First-principles data

## diamond cubic Si (Fd-3m), Zn on Si's site next to interstitial Cr, charge +1, spin 3/2, about C3v symmetry, nucleus: Si with 4 Si at 2.35 to 2.37 Å, 6.03 Å from the atom with the most spin, mean of 6 alike
DD-PBE0 on HSE06 geometries results
remark: may be spin-contaminated
Voronoi spin population of the atom: -0.014 electrons

## Co (Fm3̄m), freestanding 1.84-nm-thick (110)-oriented thin film, 15-layer slab
RPBE on rescaled PBEsol geometries results
remark: a lower magnetic state may have been missed
DOS at EF: 1.29 states/(eV atom)

## amorphous Si₂N₂O with 1.7 × 10¹⁴ NH₂/cm², 3.4 × 10¹⁴ OH/cm² and 3.4 × 10¹⁴ NH/cm², etch step (*N)(*O)2Si(NH2) + H2O(g) → (*N)(*O)Si(NH2)(OH) + *OH (H2O breaking the Si-O back bond), 1.18 nm² slab cell, reaction at the Si with starting bonds of 1.63 and 1.64 Å to O and 1.71 and 1.72 Å to N, of which the 1.63 Å one is cleaved
RPBE//r2SCAN+rVV10 results
remark: not checked against measurements; one patch of a glass that a learned potential made; one site of one small amorphous model; the surface is metastable, as it has a lower form
E_ads = E(surface + reactant) − E(surface) − E(reactant): -0.30 eV
reaction energy E_rxn of product formation at the best site located, referenced to infinitely separated reactants: 0.37 eV

## clean Ta-terminated θ-TaN(0001), ordered monolayer of the amine C4H11N (R-NH2 → RNH2*, R = butyl), Γ = 4.48 molecules nm⁻², 1/cell
BEEF-vdW on rev-vdW-DF2 geometries results
remark: not checked against measurements; the uncoated surface has a lower, rebuilt form
reaction energy per molecule relative to the uncoated surface and gas-phase molecules (negative = favorable): -1.08 eV

## c-BN, Co_B, charge -1, spin 3/2, about Td symmetry, nucleus: B with 4 N at 1.56 to 1.57 Å, 3.61 Å from the atom with the most spin, mean of 6 alike
HSE06 results
remark: in a test radical the isotropic part was over 25% off the all-electron value
smallest-magnitude principal value of the ¹¹B hyperfine tensor: -0.62 MHz
principal ¹¹B hyperfine coupling constant with the second-largest absolute value: -0.62 MHz
principal ¹¹B hyperfine coupling constant with the largest absolute value: 0.95 MHz
core polarisation term of the ¹¹B isotropic HFCC: 0.00 MHz

## θ-Al₂O₃, Hᵢ-V_Al associate, charge -1, spin 1/2, on the Al site with 4 O at a mean 1.77 Å, about Cs symmetry, nucleus: Al with 4 O at 1.75 to 1.80 Å, 4.32 Å from the atom with the most spin, mean of 2 alike
PBEsol on HSE06 geometries results
remark: the isotropic part lacks core polarization
²⁷Al isotropic hyperfine coupling constant: 0.68 MHz
axial part b of the aluminum-27 hyperfine interaction (A∥ = A_iso + 2b): 0.34 MHz

## zinc-blende GaAs (F4̄3m), Ti_Ga, charge state -1, 2 unpaired electrons
r2SCAN results
isotropic on-site force constant of Ti: 11.0 eV/Å²

## intermediate of the gas-phase ligand exchange Pt(CH3)3Cp + Zn(C2H5)2 → Pt(C2H5)(CH3)2Cp + Zn(C2H5)(CH3), singlet state, after bond formation but before bond cleavage
ωB97X-D3(BJ) results
platinum–carbon distance for the bond that the reaction cleaves: 2.27 Å
Pt-C Mayer bond order (bond broken by the reaction): 0.55
zinc–carbon distance for the bond that the reaction cleaves: 2.34 Å
Zn-C Mayer bond order (bond broken by the reaction): 0.39
distance between the Pt and C atoms that become bonded in the reaction: 2.16 Å
Pt-C Mayer bond order (bond formed by the reaction): 0.45

## aqueous Si-N scission with H₃PO₄ as the etching species (SiF₃-NHSi(CH₃)₃ cluster for SiCN), microsolvated by 3 extra waters, 1 mol/L etchant, associative route
r2SCAN-D4/SMD//B3LYP-D4 results
remark: this method missed its lab check; in ωB97M-V/SMD it lies below a neighboring minimum, so is no barrier from that side
ΔG_TS1 relative to the sum of the isolated reactants (Si–O bond making, T = 25 °C): 26.4 kJ mol⁻¹
Gibbs free energy of the fourth transition state (H transfer) relative to the separated reactants at 25 °C: -41.3 kJ mol⁻¹

## α-GaN, Mn_Ga-In_Ga associate, charge +1, spin 3/2, about C1 symmetry, nucleus: Ga with 4 N at 1.92 to 1.95 Å, 3.26 Å from the atom with the most spin
r2SCAN on HSE06 geometries results
remark: the isotropic part lacks core polarization; in a test radical the isotropic part was over 25% off the all-electron value
isotropic hf interaction constant a of ⁶⁹Ga: 31.0 MHz
Ga-69 dipolar hyperfine constant A_dip (A∥ = A_iso + 2A_dip): 2.21 MHz

## Sn at the Σ7 (321)[-111] symmetric tilt grain boundary in bcc Mo, 1.08 solute atoms per nm²
PBEsol results
remark: the same calculation in r2SCAN missed its lab check
solute segregation energy from its most stable site in bulk Mo to the most favourable segregation site (negative for exothermic segregation): -0.91 eV

## amorphous In-Ga oxide (In:Ga = 1:1), O atom (bonded to 3 In and 1 Ga; 3.09 Å from the defect) at an O vacancy (charge 0; the missing O was bonded to 1 In and 2 Ga; nearest metals Ga at 1.5 Å, In at 1.6 Å, Ga at 2.6 Å, Ga at 3.3 Å and In at 3.4 Å)
LAK on r2SCAN geometries results
remark: such values missed their lab check; a learned potential made the glass
¹⁷O C_Q: -1.80 MHz

## Ni(TMEDA)(CH₃)Cl* + H* → Ni(TMEDA)Cl* + CH₄* on Ni(111), tmeda: tetramethylethylenediamine
harmonic transition-state theory on r2SCAN+rVV10//rev-vdW-DF2 results
remark: the same calculation in rev-vdW-DF2 missed its lab check on barriers; only an estimate, as no saddle converged; further bonds break past the saddle
lg(kf/s⁻¹) at 200 °C, site-normalised, unit coverages: 5.8
lg(kf/s⁻¹) at 300 °C, site-normalised, unit coverages: 7.1
lg(kf/s⁻¹) at 400 °C, site-normalised, unit coverages: 8.0
log₁₀(k_−1/s⁻¹), reverse step, per site with θ = 1 for each reacting adsorbate, T = 300 °C: -1.8

## O vacancy with added H and F near the interface of nitrided SiO2 on the polar faces of 4H-SiC, 0.9 Å into the amorphous SiO₂ from interface 1, the Si face, (0001), of 4H-SiC against nitrided SiO₂
r2SCAN results
remark: one site in one model; shallow levels aren't counted
stable charge state at the VBM of 4H-SiC: 2 e
stable charge state at the CBM of 4H-SiC: 0.00 e

## orthorhombic (Pca2_1) ZrO₂(111) ferroelectric capacitor with Ru(0001) electrodes at zero bias, 10 cation monolayers, misfit taken up by straining the hcp Ru, atomically abrupt interfaces, no domain walls, polarization referred to the cubic fluorite structure
TASK on r2SCAN+rVV10 geometries results
remark: the same calculation in HSE06 missed its lab check
electron barrier height for polarization directed away from the interface: 1.96 eV
Schottky barrier for electrons ΦBn (P toward the contact): 2.23 eV
hole injection barrier at the electrode from which the polarization points away: 3.13 eV
p-type Schottky barrier with polarisation pointing towards the interface: 2.86 eV

## m-ZrO₂, Ta_Zr-Ca_Zr associate, charge state -2, total spin 1/2, approximate point group C1
r2SCAN on HSE06 geometries results
integrated spin density summed over all Ca sites: 0.00 electrons
integrated spin density summed over all O sites: 0.25 electrons
integrated spin density summed over all Ta sites: 0.57 electrons
integrated spin density summed over all Zr sites: 0.18 electrons

## zincblende ZnS(110) surface with one H₂S adsorbed per surface Zn atom and 1/3 of the molecules dissociated to SH + H, band of the Mo-O stretch of O bonded to Mo (the higher in wavenumber of 2 such; one mode per cell) at the reacting site after the step S-H* + MoO2Cl2 → S-MoO2Cl* + HCl, cell area 1.2 nm²
rev-vdW-DF2 results
remark: the product may have lower forms
vibrational frequency in the harmonic approximation: 974 cm⁻¹

## bare β-Si3N4(0001), F atom (in C2F2; bonded to C; F-C 1.35 Å) of reacted hexafluorobutadiene (split into C2F3 (on N and Si), C2F2 (on N and Si) and F (on Si)), coverage 0.67 per nm²
PBEsol ΔSCF on r2SCAN+rVV10 geometries results
remark: its lab check passed, but had no case like this; the surface is metastable, as it has a lower form; other products may be lower
EB(F 1s) (adsorbate-free surface E_vac = 0, calibrated to one experimental line): 692.11 eV

## an O vacancy near the interface of orthorhombic HfO2(100) on amorphous SiO2, 4.5 Å into the orthorhombic HfO2 from interface 1, at a site bonded to 3 Hf
TASK results
remark: one site in one model; the same calculation in HSE06 missed its lab check
effective U for charge state 0: 1.22 eV
effective U for charge state -1: -0.27 eV

## a-Ga₂O₃, Ga atom (bonded to 5 O; 3.67 Å from the defect) at an O vacancy (charge 0; the missing O was bonded to 2 Ga; nearest metals Ga at 1.4 Å, Ga at 1.6 Å, Ga at 2.7 Å, Ga at 3.6 Å and Ga at 3.6 Å)
r2SCAN results
remark: such values missed their lab check; a learned potential made the glass
⁷¹Ga QCC (C_Q): 13.5 MHz
asymmetry parameter η of the electric field gradient tensor: 0.16

## a-In–Ga–Zn–O with cation ratio In:Ga:Zn = 3:2:1, O atom (bonded to 1 In, 1 Ga and 2 Zn at 1.88 to 2.38 Å), quenched structure 6, no defects
LAK on r2SCAN geometries results
remark: such values missed their lab check; a learned potential made the glass
¹⁷O C_Q: -2.90 MHz

## wurtzite CdSe (P63mc), Rh on Cd's site, with the pure elements as reservoirs
HSE06 results
remark: a hybrid suits this metal reservoir poorly; not checked against measurements
defect formation enthalpy with the Fermi energy at midgap: 1.77 eV
favored charge state for the Fermi level at the gap center: 0.00 e
ΔEf(q = +1) with the Fermi energy at the VBM: 1.55 eV
ΔEf(q = 0) with the Fermi energy at the VBM: 1.77 eV

## amorphous In-Ga-Zn oxide (In:Ga:Zn = 1:3:6), O atom (bonded to 2 Ga and 1 Zn; 1.97 Å from the defect) at an O vacancy (charge +2; the missing O was bonded to 1 Ga and 2 Zn; nearest metals Zn at 2.3 Å, Zn at 2.4 Å, Zn at 2.9 Å, Ga at 3.0 Å and Ga at 3.1 Å)
r2SCAN results
remark: such values missed their lab check; a learned potential made the glass; includes a lasting rearrangement of the glass
¹⁷O C_Q: 3.94 MHz
asymmetry parameter η of the electric field gradient tensor: 0.84

## Ba/Mo co-doped tetragonal HfO₂ (P42/nmc) with 3.12% Ba and 3.12% Mo on the cation sites, zero stress, one Hf₃₀BaMoO₆₄ special quasirandom structure (SQS)
r2SCAN+rVV10 results
remark: the tetragonal cell is distorted, and is tetragonal only on average
⟨Z*⟩ of Ba: 2.87 e
⟨Z*⟩ of Hf: 5.26 e
⟨Z*⟩ of Mo: 5.52 e
⟨Z*⟩ of O: -2.60 e

## InF₃(011̄2) slab, ligand transfer F* + Si(CH3)3(NMe2) → NMe2* + SiF(CH3)3, which hands NMe2 to a top In atom (originally bonded to 6 F), 1.17 nm² surface cell
r2SCAN+rVV10 results
zero-point energy correction to the activation barrier, relative to the adsorbed state: -0.02 eV
zero-point energy correction to the transition-state energy, relative to the separated reactants: -0.02 eV
change in zero-point energy on adsorption, before reaction: 0 eV
ΔZPE of reaction (separated reactants → separated products): 0.00 eV

## the reaction Sc(N(CH3)2)3(g) + 1/3 Si3H8(g) → ScSi(s) + 3 CH3NCH2(g) + 17/6 H2(g)
ωB97M-V with measured sublimation enthalpies and rev-vdW-DF2's formation energy of the solid results
remark: this method missed its lab check
enthalpy of reaction at 298 K: 1.96 eV

## 4H-SiC (P6₃mc), complex formed by a vanadium-on-silicon substitution and a chlorine-on-carbon substitution, 4H polytype, charge +1, spin 3/2, on the quasi-cubic site of C and the quasi-cubic site of Si, about Cs symmetry, nucleus: V with 4 C at 1.98 to 2.43 Å and 1 Cl at 2.35 Å, part of the defect and with the most spin
PBEsol on HSE06 geometries results
remark: transition-metal guests' couplings missed their lab check; the orbital term is left out, and may be large
isotropic part of the ⁵¹V A tensor: -63.0 MHz
⁵¹V anisotropic hyperfine coupling constant b (A∥ = A_iso + 2b): 23.6 MHz

## [CeF₄(OH)(H₂O)₂]- in aqueous media, pentagonal dipyramidal, spin singlet
B3LYP-D4/C-PCM with 12 explicit outer waters results
mean length of the Ce–F bonds: 2.202 Å
mean Ce–O(hydroxo) distance: 2.177 Å
average Ce–O distance to the coordinated water molecules: 2.583 Å
number of hydrogen bonds donated to outer-sphere water molecules: 4
count of accepted hydrogen bonds from outer-sphere water: 8

## the reaction SiH2I2* → SiH2I* + I* on Si-terminated IrSi(011) (axes b < a < c) precovered with 7.6 Si per nm², 1.57 nm² cell
rev-vdW-DF2 results
remark: DFT didn't follow the whole path
Si-I bond length in the transition state (breaking bond): 2.52 Å
rigid-slab imaginary frequency at the first-order saddle point, given as a positive number: 72 cm⁻¹
net adsorbate charge at the transition state from Bader analysis: -0.07 e
ΔE_ZPE‡ for the forward reaction: -0.01 eV

## CH₄ on 1 ML H-capped Ge(110) (one H atop each top Ge), not dissociated, surface concentration 0.74E14 cm-2
HSE06-D3//r2SCAN+rVV10 results
remark: not checked against measurements
adsorption energy E_ads (negative = exothermic): -0.13 eV

## V_N near the SiO₂/GaN(11̄00) interface, 1.7 Å from the interface 1 plane, in GaN, coordinated to 4 Ga
HSE06 results
remark: one site in one model; one charge is only metastable; includes a wider rearrangement of the stack; this method missed its lab check; includes rebonding
optical (vertical) defect level for charge -2 → -1, referenced to the valence band edge of GaN: 3.42 eV
energy gained by relaxing the defect in charge state -1 from the geometry of charge state -2: 0.84 eV
1D configuration coordinate offset ΔQ, charge states -1/-2: 12.1 amu^½ Å

## the gas-phase ligand exchange SiH2I2 + BBr3 → SiHBrI2 + BHBr2
PW6B95-D3(BJ)//ωB97X-D3(BJ) results
remark: not checked against measurements
ΔH of reaction at 298 K: -23.2 kJ mol⁻¹